Within r2SCAN on r2SCAN+rVV10 geometries, a surface Ir atom (bonded to 9 Ir, and to Cl of the adsorbate; 1.2 Å below the adsorbate-free surface's top heavy atom) beside intact adsorbed SiMeCl3 on p(2×2)-O/Ir(111) (0.25 ML, fcc hollow) (coverage = 0.98/nm2) (remark: at best metastable, as a reacted form is lower) is found to have a Q_Bader of Ir (ground state) of 0.02 e and a Bader atomic charge q(Ir) in the core-hole final state, hole charge counted of -0.14 e.